Crystal  Space group  Functional  Result
CoCuS<sub>4</sub>  #10  r²SCAN  main component V<sub>zz</sub> of the EFG tensor at Cu -0.78 ×10²¹ V/m²; EFG asymmetry parameter η at the Cu site 0.25; Cu quadrupolar coupling magnitude 4.13 MHz; highest Cu NQR frequency 2.09 MHz; main component V<sub>zz</sub> of the EFG tensor at Co 1.08 ×10²¹ V/m²; EFG asymmetry parameter η at the Co site 0.54
Cs3NaTi2Cl9  C2/m  r²SCAN+U+rVV10  theoretical band gap 0.00 eV
In<sub>4</sub>Cu<sub>3</sub>Sr<sub>8</sub>N<sub>5</sub>  #71  r²SCAN  real part of the dielectric constant at a wavelength of 633 nm 9.9; imaginary part of the dielectric function at 633 nm 12
UMgNaCl<sub>6</sub>  #163  r²SCAN+U shifted to the HSE06 gap  refractive index n (λ → ∞) 1.73; electronic contribution to the dielectric constant 2.98; refractive index at 589 nm 1.77; birefringence in the long-wavelength limit 0.037; birefringence at 589 nm 0.042; V<sub>d</sub> 22
SnGeO<sub>3</sub>  #15  r²SCAN  heat of formation -1.56 eV/atom
Ga<sub>3</sub>Rh<sub>4</sub>Hf  #123  r²SCAN  interband ε<sub>2</sub> at 0.5 eV 48; interband ε<sub>2</sub> at 0.75 eV 19; interband ε<sub>2</sub> at 1 eV 18; interband ε<sub>2</sub> at 1.25 eV 16; interband ε<sub>2</sub> at 1.5 eV 14; interband ε<sub>2</sub> at 2 eV 16
C<sub>32</sub>H<sub>28</sub>Ag<sub>2</sub>F<sub>2</sub>N<sub>2</sub>O<sub>4</sub>  #2  r²SCAN+rVV10 shifted to the HSE06 gap  photon energy at which the direct absorption coefficient reaches 1 μm⁻¹ 4.25 eV; theoretical absorption threshold measured from the band-gap energy 0.62 eV; photon energy at which the direct absorption coefficient reaches 10 μm⁻¹ 4.62 eV; 589 nm absorption coefficient due to k-conserving transitions 0.00 per μm; ideal solar conversion efficiency of a 0.5 micron thick PV cell without phonon-assisted absorption 0.1 %
TlCeGeS4  P-1  r²SCAN+rVV10  Ce atomic magnetic moment μ(Ce) 0.99 Bohr magnetons
Pd<sub>2</sub>Sr<sub>2</sub>Si  #43  r²SCAN  heat of formation -0.75 eV/atom
Al<sub>5</sub>Cu<sub>5</sub>Eu<sub>2</sub>  #47  r²SCAN  total magnetic moment per atom 0.00 Bohr magnetons per atom
Pu<sub>2</sub>MgO<sub>8</sub>  #12  HSE06  theoretical smallest direct gap 3.16 eV
NbAg2Au8  C2/m  r²SCAN  number of electrons in occupied 4d states per Nb atom 4.4; occupied Nb 4d band center relative to the Fermi level -2.83 eV; number of electrons in occupied 4d states per Ag atom 9.9; occupied Ag 4d band center relative to the Fermi level -4.62 eV; number of electrons in occupied 5d states per Au atom 9.7; occupied Au 5d band center relative to the Fermi level -4.72 eV